Calculated properties

| formula | space group | case | method | remark | result |
|---|---|---|---|---|---|
| α-In<sub>2</sub>Se<sub>3</sub>-prototype Al<sub>2</sub>Se<sub>3</sub> bilayer (top layer fourfold side down, bottom layer fourfold side up) sliding from AcBbA BcCaB to AcBbA CaAbC | - | stacking sequence read from the bottom up, capital letters denote anions | r2SCAN+rVV10 | this method missed its lab check | width of a shear stacking boundary according to the Frenkel-Kontorova model 5.02 nm |
| an extra S atom in amorphous TiN | - | mean over cells, at the highest saddle of the easiest endless path | r2SCAN | a learned potential made the glass | closest host-atom distance from S 1.94 angstrom; first-shell coordination number of S 5 |
| the gas-phase reaction GaBr3(py) → GaBr3 + pyridine | - | py: pyridine | a collision-limit estimate on r2SCAN-D4//PBE0-D3(BJ) | not checked against measurements | log10 k<sub>∞</sub> (s⁻¹), upper bound, 200 °C 3.5; log10 k<sub>∞</sub> (s⁻¹), upper bound, 300 °C 6.1; log10 k<sub>∞</sub> (s⁻¹), upper bound, 400 °C 7.9 |
| ceria (CeO<sub>2</sub>) | - | platinum interstitial | DD-RSH-CAM | this charge state isn't settled | d<sub>NN</sub>(Pt–O) at q = +6 2.08 angstrom; d<sub>NN</sub>(Pt–O) at q = +5 2.02 angstrom; d<sub>NN</sub>(Pt–O) at q = +4 2.02 angstrom; d<sub>NN</sub>(Pt–O) at q = +2 2.03 angstrom |
| Ti<sub>2</sub>AlC | P6<sub>3</sub>/mmc, hexagonal | beryllium incorporated on the titanium sublattice | r2SCAN | - | Bader charge on Be 1.59 e; local magnetic moment on Be 0 Bohr magnetons; Ω<sub>rel</sub> -3.7 Å3; minimum Be-C distance 1.90 angstrom |
| gaseous Bi(OMe)2 | - | name: dimethoxobismuth | G0W0@ωB97X-D3(BJ)//ωB97X-D3(BJ) | not checked against measurements | electron binding energy of occupied level 1, numbered downward from the highest with degenerate levels taken together 7.7 eV; electron binding energy of occupied level 2, numbered downward from the highest with degenerate levels taken together 9.8 eV; electron binding energy of occupied level 3, numbered downward from the highest with degenerate levels taken together 10.1 eV; electron binding energy of occupied level 4, numbered downward from the highest with degenerate levels taken together 10.7 eV; electron binding energy of occupied level 5, numbered downward from the highest with degenerate levels taken together 10.7 eV; electron binding energy of occupied level 6, numbered downward from the highest with degenerate levels taken together 10.9 eV |
| (101)-oriented alpha-cristobalite SiO<sub>2</sub> with a silanol number of 4.9 OH/nm2 (all single silanols) | - | reaction O-SiH2I* + H2O2 → O-SiHI(OH)* + H2O (oxidant's insertion; following O-H* + SiH2I2 → O-SiH2I* + HI; the grafted Si is bonded to one O of the surface), calculated in a cell of 1.63 square nanometers | transition-state theory on r2SCAN+rVV10 | not checked against measurements; a lower path may exist; other bonds change too | log10(r/s⁻¹) per free site from the gas at 1 Torr and 100 °C 3.5; log10(r/s⁻¹) per free site from the gas at 1 Torr and 200 °C 2.9; log10(r/s⁻¹) per free site from the gas at 1 Torr and 300 °C 2.6; log10(r/s⁻¹) per free site from the gas at 1 Torr and 400 °C 2.4; log10 surface reaction rate constant (s⁻¹, from the adsorbed state, 100 °C) 5.7; log10 surface reaction rate constant (s⁻¹, from the adsorbed state, 200 °C) 7.0 |
| HfCp2Me2 adsorbed on bare Ru(0001) | - | not dissociated, surface concentration 0.99E14 cm-2 | r2SCAN+rVV10 | partly dissociated, with a bond stretched by over 18% | Bader charge on the adsorbate (net, positive for electron loss) -0.25 e; adsorbate-induced work function change -1.90 eV |
| aqueous-phase scission of the tin–oxygen bond in Sn(OH)F<sub>2</sub>-OSn(OH)<sub>3</sub> (a molecular model for SnO<sub>2</sub>) by the HF<sub>2</sub>⁻ ion | - | microsolvated by 3 extra waters, 1 mol/L etchant, metal binds the entering ligand first | ωB97M-V/SMD//B3LYP-D4 | this method missed its lab check; includes the metal's uptake of water; the metal may hold too few waters; forms with a further bridge, which can be much lower, were left out | electronic energy of the reactant complex relative to the isolated reactants -214.2 kJ mol⁻¹; electronic energy of TS1 (Sn–F bond formation and H transfer) relative to the separated reactants -174.9 kJ mol⁻¹; electronic energy ΔE of intermediate 1 (bond unbroken, new ligand other than H₂O on the metal centre) with respect to the free reactants -253.1 kJ mol⁻¹; electronic energy of the second transition state relative to the separated reactants (Sn-F forms, Sn-O breaks and H transfer) -200.0 kJ/mol; relative electronic energy of intermediate 2 with the bond uncleaved and a new ligand other than water at the metal center (separated reactants = 0) -285.2 kJ mol⁻¹; electronic energy of the third transition state relative to the separated reactants (Sn-O forms and Sn-O breaks) -207.8 kJ/mol |
| β-Ga<sub>2</sub>O<sub>3</sub> | C2/m, monoclinic | beryllium-lithium pair (Be<sub>Ga</sub>–Li<sub>i</sub>), charge 0, on the Ga site with 4 O at 1.84 to 1.87 Å, atom: Li with 4 O at 1.79 to 1.94 Å, 1 Ga at 2.26 Å and 1 Be at 2.27 Å, part of the defect | r2SCAN ΔSCF | such values missed their lab check, which had only other elements | Li 1s BE shift referenced to the lithium-on-gallium defect with charge -2 1.32 eV; initial-state component of the Li 1s XPS chemical shift, referenced to lithium substituting for gallium in the -2 charge state 1.69 eV; Li 1s XPS shift due to final-state effects (referenced to lithium substituting for gallium in the -2 charge state) -0.37 eV |
| amorphous HfO<sub>2</sub> surface with OH at an areal density of 6.7 nm⁻² | - | surface O atom (bonded to H and Hf, and to Ta of the adsorbate; donating an H bond to O; 0.1 Å below the adsorbate-free surface's top heavy atom) beside intact adsorbed Ta(NMe2)5, adsorbed at an areal density of 0.84/nm² | HSE06 ΔSCF on r2SCAN+rVV10 geometries | its lab check passed, but had no case like this; one small patch, and a learned potential made the glass; a bond of the surface opens | O 1s BE (vs. E<sub>vac</sub> of the adsorbate-free surface, one-point calibration to experiment) 535.50 eV; oxygen 1s core-electron binding energy shift (ΔCEBE) from the same level in the substrate 1.15 eV |
| WC | P-6m2, hexagonal | migration of the phosphorus interstitial, P on the C site with that C atom displaced, fastest direction, in the (001) plane, 1 bar each of PH<sub>3</sub> and H<sub>2</sub>, dilute limit, no compound formation | RPBE + harmonic transition-state theory on rescaled r2SCAN geometries and vibrations | not checked against measurements; the small cell strains the interstitial, raising its energy; the small cell strains the saddle, raising its energy; the barrier within one plane is at rougher settings; one saddle of the network is mostly a move of host atoms, with an assumed prefactor; one hop wasn't confirmed by a DFT saddle, so a barrier may be higher | log10 P (permeability in atoms/m/s, T = 100 °C) -85.4; log10 P (permeability in atoms/m/s, T = 400 °C) -37.3; log10 P (permeability in atoms/m/s, T = 800 °C) -14.8 |
| reaction H<sub>2</sub>O* + Cl* → HCl* + OH* on the Al/Ru-terminated RuAl(110) surface | - | - | optB88-vdW//rev-vdW-DF2 | the same calculation in rev-vdW-DF2 missed its lab check | reaction barrier referenced to the separately adsorbed reactants 0.88 eV |
| the reaction CH2NH* → CH2N* + H* on Al/Cu-terminated θ-CuAl2(101) | - | - | r2SCAN+rVV10//rev-vdW-DF2 | the same calculation in rev-vdW-DF2 missed its lab check | E<sub>a</sub> from the adsorbed reactant 1.24 eV; transition-state energy relative to the gas-phase reactant -0.64 eV |
| non-defective Al–O bond near the interface of amorphous Al<sub>2</sub>O<sub>3</sub> on the SnO(001) surface | - | 1.5 Å into the amorphous Al2O3 from interface 1, total charge 0, reaction: Al-O + H2 → Al-H + H-O | r2SCAN+rVV10 | one path at one site in one model; not checked against measurements | activation barrier in the forward direction 0.42 eV; reverse activation energy 0.54 eV; energy of reaction (final minus initial state) -0.11 eV |
| bare m-ZrO<sub>2</sub>(-111) surface | - | Sn atom (bonded to 4 N, and to 2 O of the surface) of intact adsorbed Sn(NMe2)4, adsorbed at an areal density of 0.75/nm² | HSE06 ΔSCF on r2SCAN+rVV10 geometries | not checked against measurements | Sn 3d5/2 binding energy shift with respect to the Sn atom bonded to 4 N in Sn(NMe2)4 vapour -0.56 eV |
| hexagonal La2O3 | P-3m1 | Ti on La's site, charge +2, spin 1/2, about Cs symmetry, nucleus: O with 1 Ti at 1.83 Å and 3 La at 2.57 to 2.79 Å, 2.97 Å from the atom with the most spin, mean of 2 alike | HSE06 | - | a<sub>iso</sub>(¹⁷O) -5.23 MHz; A<sub>dip</sub>(¹⁷O) (A∥ = A<sub>iso</sub> + 2A_dip) -5.38 MHz; ¹⁷O quadrupolar coupling constant C<sub>Q</sub> -0.95 MHz; asymmetry of the EFG tensor 0.60; N↑ − N↓ in the atom's Voronoi cell 0.029 electrons; PAW-sphere s spin population of the atom 0.001 electrons |
| F/Rh(100) (single adatom) | - | - | transition-state theory on r2SCAN+rVV10 | this method missed its lab check on barriers; the program warned about an electronic state; only a scale, as the barrier is under 3 kT | hop frequency per pathway in the easiest direction at 400 °C 5.5e+11 s⁻¹ |
| amorphous In-Zn oxide (In:Zn = 1:5) | - | H atom (of a hydroxyl; nearest O at 0.996 and 1.71 Å; its O has Zn at 1.98 Å (which has 3 O), Zn at 2.01 Å (5 O), Zn at 2.08 Å (4 O)) at interstitial H (charge -1; as a hydroxyl; nearest metals Zn at 2.4 Å, Zn at 2.4 Å, Zn at 2.4 Å, Zn at 2.6 Å and Zn at 2.7 Å) | LAK on r2SCAN geometries | such values missed their lab check, which had only other elements; a learned potential made the glass; metals trap two of the electrons, and in HSE06 such forms are almost never as stable as charge +1; includes a lasting rearrangement of the glass | ²H quadrupole coupling C_Q (eQV_zz/h) 0.195 MHz; asymmetry η<sub>Q</sub> of the quadrupole coupling tensor 0.02 |
| Pt on P's site in free-standing monolayer phosphorene | - | - | HSE06 | the same atoms are lower as another defect; such values missed their lab check | transition level ε(+/0) measured from the VBM -0.04 eV; transition level ε(+/0) measured down from the CBM 1.64 eV; position of the +1/0 defect transition level relative to E<sub>vac</sub> -5.50 eV; transition level ε(0/−) measured from the VBM 0.87 eV; transition level ε(0/−) measured down from the CBM 0.72 eV; position of the 0/-1 defect transition level relative to E<sub>vac</sub> -4.59 eV |
| CuInP<sub>2</sub>S<sub>6</sub>-type monolayer of CuGaP<sub>2</sub>Se<sub>6</sub> | - | in a form with the mobile ion in the middle plane, moved towards the phosphorus, on the polar form's lattice | r2SCAN | not checked against measurements | energy difference ΔE vs. the polar structure 143.44 meV per 10-atom cell |
| MgZnSe<sub>2</sub> | P-4m2, tetragonal | rhenium incorporated on the zinc sublattice, ordered alloy | r2SCAN+rVV10 with HSE06 band edges + a polaron self-interaction correction | such peaks were too low in GaN | peak photon energy emitted if hole capture by the 0 charge state is radiative 1.63 eV |
| the reaction Mo(N(CH3)2)4* → Mo(CH3NCH2)(N(CH3)2)3* + H* on Si-terminated Mo5Si3(110) | - | - | r2SCAN+rVV10//rev-vdW-DF2 | this method puts whole depositions too far uphill | ΔE of reaction with adsorbates at infinite separation -0.49 eV |
| diamond (C) | - | oxygen-oxygen pair (O<sub>C</sub>–O<sub>C</sub>), charge -1, Cs but nearly C2h symmetry, atom: the defect's O with the longer distance to its nearest C, with 2 C as neighbours | r2SCAN | - | bond angle θ(C-O-C) 127 deg |